formula; symmetry; system; theory; lowest ω_opt(Γ) (< 0 if imaginary) [cm^-1]
Ti4PtLi; No. 123; (110) in-plane biaxial strain of -0.8%; GGA-PBEsol; 115.0